formula  case  theory  remark  result
Si(100)-(2×1), with one H on each dimer atom  etch step (*Ge)(*Si)(*SiH)SiF + HF(g) + H2O(g) → (*Ge)(*Si)SiF2 + *SiH2 + H2O(g) (HF breaking the Si-Si dimer bond, with H2O as the proton's relay; Ge in place of one of the site's Si neighbours), 1.18 nm² cell  transition-state theory on ωB97M-V//r2SCAN+rVV10  r2SCAN+rVV10 missed its lab check on barriers  log10(k/s⁻¹) from the adsorbed state at 25 °C -6.6; log10(k/s⁻¹) from the adsorbed state at 250 °C 1.0; log10(k/s⁻¹) from the adsorbed state at 600 °C 4.9
otherwise H-covered Si(001)-2×1  reaction SiH2Cl2(g) → SiHCl2* + H* (dissociative adsorption; SiHCl2 goes to the Ge atom and H to the Si atom) at the two atoms of one dimer (bare Si and bare Ge), 2.36 nm² cell  transition-state theory on rev-vdW-DF2//r2SCAN+rVV10  r2SCAN+rVV10 missed its lab check on barriers  log10(k/s⁻¹) from the adsorbed state at 800 °C 10.9; log10(k/s⁻¹) from the adsorbed state at 1000 °C 11.1
amorphous SiO<sub>2</sub> surface bearing 4.1 OH groups per nm²  reaction O-SiH3* + H2O → O-SiH2(OH)* + H2 (co-reactant's ligand exchange; following O-H* + SiH3(NiPr2) → O-SiH3* + HNiPr2; the grafted Si is bonded to one O of the surface), surface supercell of 1.45 nm²  transition-state theory on HSE06-D3(BJ)//r2SCAN+rVV10  r2SCAN+rVV10 missed its lab check on barriers; one patch of a glass that a learned potential made  log10(k/s⁻¹) from the adsorbed state at 300 °C 0.4; log10(k/s⁻¹) from the adsorbed state at 400 °C 1.7